Simulation summary

According to harmonic transition-state theory on RPBE//rev-vdW-DF2, the reaction CCHCHC* + O* → CCHCC* + OH* on W(110) has a log10 of the forward rate constant in site⁻¹ s⁻¹ at 200 °C and unit coverages of -11.2, a log10 of the forward rate constant in site⁻¹ s⁻¹ at 300 °C and unit coverages of -6.9, a log10 of the forward rate constant in site⁻¹ s⁻¹ at 400 °C and unit coverages of -3.9 and a log10 of the backward rate constant in site⁻¹ s⁻¹ at 300 °C and unit coverages of 4.4. At the harmonic transition-state theory on RPBE//rev-vdW-DF2 level, CH<sub>3</sub>NC(CH<sub>3</sub>)N* → CH<sub>3</sub>CNCH<sub>3</sub>* + N* on Ru/Si-terminated RuSi(110) with the CsCl structure shows a decadic logarithm of the forward rate coefficient in s⁻¹ at 200 °C of 6.6, a decadic logarithm of the forward rate coefficient in s⁻¹ at 300 °C of 7.5, a decadic logarithm of the forward rate coefficient in s⁻¹ at 400 °C of 8.2 and a log10 of the backward rate constant in site⁻¹ s⁻¹ at 300 °C and unit coverages of 8.8. According to PBE0-D3(BJ)//ωB97X-D3(BJ), the gas-phase ligand exchange Cu(dmap)2 + BH3 → CuH(dmap) + BH2OCH(CH2N(CH3)2)(CH3) (dmap: 1-dimethylamino-2-propoxide) (remark: not checked against measurements) has an enthalpy of reaction at 298 K of -60.9 kJ/mol. At the DFT-HSE06 level, interstitial C in wurtzite AlN (space group P63mc) (charge +3, spin 1/2, about C3v symmetry, nucleus: N with 1 C at 1.47 Å and 3 Al at 1.94 to 2.01 Å, 1.47 Å from the atom with the most spin, mean of 3 alike) (remark: this charge is never the stable one; a lower, rearranged state exists) shows a net p-electron spin within the atom's projector augmented-wave sphere of 0.048 electrons. At the a collision-limit estimate on PBE0-D3(BJ) level, the gas-phase reaction Ti(GeH3)Cl3 → TiCl3 + GeH3 (remark: not checked against measurements) shows an upper limit of log10 k∞ (k∞ in s⁻¹) at 200 °C of 1.2, an upper limit of log10 k∞ (k∞ in s⁻¹) at 300 °C of 4.2 and an upper limit of log10 k∞ (k∞ in s⁻¹) at 400 °C of 6.2. At the RPA@PBEsol//r2SCAN+rVV10 level, acetylacetone (enol) adsorbed on a free monolayer of MoS2 (undissociated, 0.72 molecules/nm²) (remark: not checked against measurements) shows an adsorption energy, defined as E(adsorbate/surface) − E(surface) − E(free adsorbate) of -0.46 eV. At the PBEsol ΔSCF on r2SCAN geometries level, a Sn<sub>Si</sub>-V<sub>Si</sub> pair in low quartz (SiO<sub>2</sub>) (charge 0, atom: O with 2 O at 1.44 to 1.48 Å, part of the defect) (remark: such values missed their lab check; less sure, as charge may have moved towards the hole) shows an O 1s core-level binding energy shift from the defect-free crystal of 3.55 eV. At the DFT-HSE06 level, the W<sub>Ga</sub> defect in wurtzite GaN (spin-polarized, total moment 1 μB at charge state +2 and 2 μB at charge state +1) shows an ε(+2/+1) − E<sub>v</sub> of 1.91 eV and an E<sub>c</sub> − ε(+2/+1) of 1.30 eV. At the DFT-r2SCAN level, an H atom (neighbours In at 1.79 Å (which has 5 O), In at 1.86 Å (4 O); nearest O at 2.31 and 2.59 Å) at interstitial H (charge -1; as H on metal; nearest metals In at 1.8 Å, In at 1.9 Å, In at 2.8 Å, In at 2.9 Å and In at 3.5 Å) in amorphous-phase In<sub>2</sub>O<sub>3</sub> (remark: such values missed their lab check, which had only other elements; a learned potential made the glass; usually not the lowest form at this charge) shows a quadrupolar coupling C_Q(²H) of 0.078 MHz and an asymmetry parameter of the nuclear quadrupole interaction of 0.14. At the DFT-r2SCAN level, the anti-phase boundary on the (110) plane in AlSb (space group No. 216) (after a lateral shift from the ideal structure) shows an expansion normal to the fault plane of 0.06 Å. At the DFT-HSE06 level, charge-compensated Sm-doped tetragonal HfO<sub>2</sub> (P42/nmc) with Sm on 18.8% of cation sites and vacancies on 4.69% of O sites (0 GPa, Hf<sub>26</sub>Sm<sub>6</sub>O<sub>61</sub> quasirandom supercell, single configuration) (remark: not checked against measurements; the tetragonal cell is distorted, and is tetragonal only on average; nearer to cubic than to tetragonal; 4f levels left out) shows a calculated VBM–CBM gap (counting any defect levels) of 5.74 eV. At the DFT-r2SCAN level, shear displacement of 1/3[-12-10] across the (10-10) slip plane in BN (space group No. 186) (glide plane in the 1.47 Å interlayer gap) (remark: not checked against measurements; the true top may lie between two points) shows an unstable stacking fault energy γ<sub>usf</sub> with in-plane relaxation also allowed of 4050 mJ/m² and a fractional slip displacement at the energy maximum, with lateral as well as normal relaxation of 0.5. At the DD-RSH-CAM level, the Sc<sub>Al</sub> defect in corundum (Al<sub>2</sub>O<sub>3</sub>) (remark: less sure for a partly filled d or f shell; the host's gap may be too wide) shows an ε(0/−1) − E<sub>v</sub> of 8.99 eV, an E<sub>c</sub> − ε(0/−1) of 0.99 eV, an ε(−1/−2) − E<sub>v</sub> of 9.62 eV and an E<sub>c</sub> − ε(−1/−2) of 0.36 eV. According to ωB97M-V without VV10//ωB97X-D3(BJ), gaseous YCp3 (name: tris(cyclopentadienyl)yttrium) (remark: not checked against measurements) has a mean static electronic polarizability volume α′ of 27.9 Å3. At the DFT-PBEsol level, CoSi2 (space group Fm-3m) (fluorite-type structure, in tension along [111], other stresses relaxed) shows a true tensile stress σ at ε = 1% of 2.38 GPa, a true tensile stress σ at ε = 2.5% of 5.64 GPa, a true tensile stress σ at ε = 5% of 10.1 GPa, a true tensile stress σ at ε = 7.5% of 12.4 GPa, a true tensile stress σ at ε = 8.8% of 12.8 GPa and a true tensile stress σ at ε = 10% of 13.1 GPa. According to ωB97M-V/SMD//B3LYP-D4, the first transition state in the aqueous cleavage of the Si-N bond of Si(NH2)2(OH)-NHSiH3 (a cluster model of silicon nitride) by HF with acetic acid (3 further explicit waters, etchant at 1 mol/L, its parts already together, associative path; at this point: Si-F forms) has a Wiberg bond order between the central Si and the leaving N of 0.79, an IAO charge on the central Si atom of 1.81 e, an IAO charge q(N) of the leaving atom of -1.19 e and a WBI of the forming Si–F bond of 0.14.